InGaZnO4 (amorphous), O atom (bonded to 3 In and 1 Ga at 1.90 to 2.28 Å), pristine structure from quench run 2
functional: HSE06 on r2SCAN geometries
remark: such values missed their lab check; a learned potential made the glass
quadrupole coupling C_Q of ¹⁷O: 3.15 MHz

amorphous ternary oxide containing indium and gallium in a mole ratio of 1 to 5, O atom (bonded to 3 Ga at 1.85 to 1.87 Å), pristine structure from quench run 2
functional: r2SCAN with semicore states
remark: such values missed their lab check; a learned potential made the glass
quadrupole coupling C_Q of ¹⁷O: 4.98 MHz

In2O3 (amorphous), O atom (bonded to 4 In; 2.90 Å from the defect) at an O vacancy (charge +2; the missing O was bonded to 3 In; nearest metals In at 2.4 Å, In at 2.6 Å, In at 2.8 Å, In at 3.8 Å and In at 3.9 Å)
functional: r²SCAN
remark: such values missed their lab check; a learned potential made the glass; the sign means little, as η is near 1
quadrupole coupling C_Q of ¹⁷O: 3.12 MHz
field-gradient asymmetry η: 0.93

amorphous InGaZnO_x (In/Ga/Zn molar ratio 1/1/2), O atom (bonded to 4 In; 3.47 Å from the defect) at interstitial H (charge +1; as a hydroxyl; nearest metals Zn at 2.2 Å, Zn at 2.5 Å, Zn at 2.5 Å, In at 2.7 Å and Zn at 3.1 Å)
functional: r²SCAN
remark: such values missed their lab check; a learned potential made the glass
quadrupole coupling C_Q of ¹⁷O: 1.96 MHz
field-gradient asymmetry η: 0.86